Within DFT (r2SCAN), Ti₇Mn₂ in C2/m (+1.6% (001) biaxial strain) is found to have an atomic volume of 15.8 A^3/atom.